Calculated properties

| Crystal | Symmetry | Functional | Remark | Formation energy [eV/atom] |
|---|---|---|---|---|
| cubic AsBa2S6Sc | Fm-3m | r2SCAN meta-GGA | - | -1.4 |
| monoclinic Cl2PbSiSr2 | C2/c | DFT (PBEsol) | doubtful: it relaxed to a cell whose proportions differ from the given one's by over 8% | -1.2 |
| orthorhombic Ag2Br3Cs | Immm | MS1 | - | -0.9 |
| tetragonal CuIr2Zn | P4mm | PET-MAD-S 1.6 (machine-learned potential) | - | 0.0 |
| K2Ag2SeTe | P-6m2 | DFT (PBEsol) | - | -0.6 |
| monoclinic Ag3AuSn | Cm | MACE-MPA-0 (machine-learned potential) | - | -0.1 |
| hexagonal NbS2Se2W | P-6m2 | r2SCAN+D3(BJ) | - | -0.9 |
| SrLaZn2Sb2 | P-3m1 | HSE06 hybrid DFT | doubtful: it includes the strain energy of another functional's geometry | -0.8 |
| rhombohedral CoNi2Pd | R-3m | PET-OMat-S (machine-learned potential) | - | 0.1 |
| orthorhombic Ag2BaGaSn | Imm2 | r2SCAN+SOC | - | -0.4 |
| monoclinic Au2P2S3Se | Cm | MS-B86bl | doubtful: it includes the strain energy of another functional's geometry | 0.0 |
| hexagonal Ag4CaNi | P-6m2 | SevenNet-0 (machine-learned potential) | - | -0.1 |
| Na3HF2 | P-3m1 | HSE06 hybrid DFT | doubtful: it includes the strain energy of another functional's geometry | -1.9 |
| monoclinic Hf2O8PbSn | C2 | SOGGA | doubtful: it includes the strain energy of another functional's geometry | -2.4 |
| rhombohedral ClLa2N | R-3m | MACE-MPA-0 (machine-learned potential) | - | -1.7 |
| hexagonal CNV2 | P-6m2 | optB88-vdW | - | -0.9 |
| Ga5AlN4As2 | P3m1 | BEEF-vdW | - | -0.2 |
| IrIn6 | P4/mmm | r2SCAN+D3(BJ) | - | -0.1 |
| orthorhombic Ba2S4Si | Ama2 | r2SCAN meta-GGA | - | -1.9 |
| trigonal As4Au2Ba3Cd2 | P-3m1 | r2SCAN meta-GGA | - | -1.0 |
| cubic Au3BLa | Pm-3m | BLYP | - | -0.3 |
| hexagonal AlGaZr6 | P-6m2 | DFT-LDA | doubtful: it includes the strain energy of another functional's geometry | -0.3 |
| BaHfP2O8 | C2/m | DFT (PBEsol) | - | -2.9 |
| orthorhombic Mg5Pd2Sr | Immm | r2SCAN meta-GGA | - | -0.4 |
| tetragonal InSiTi2 | P4/mmm | WC | - | -0.4 |
| tetragonal BeCdO2 | P-4m2 | RPA@r2SCAN | - | -1.9 |
| tetragonal Ag4Al2La | I4/mmm | r2SCAN+D3(BJ)-ATM+SOC | - | -0.3 |
| triclinic In4S2SeTe3 | P1 | r2SCAN meta-GGA | - | -0.6 |
| orthorhombic OPScSr | Pmc21 | DFT-LDA | - | -2.3 |
| monoclinic BiK2Se4Y | P2/m | r2SCAN+D3(BJ)-ATM | doubtful: it includes the strain energy of another functional's geometry | -1.5 |
| tetragonal LiNa2RbSe2 | P4mm | rSCAN | doubtful: it includes the strain energy of another functional's geometry | -1.1 |
| monoclinic GePdS2Se | C2/m | r2SCAN meta-GGA | doubtful: it includes the strain energy of another functional's geometry | -0.4 |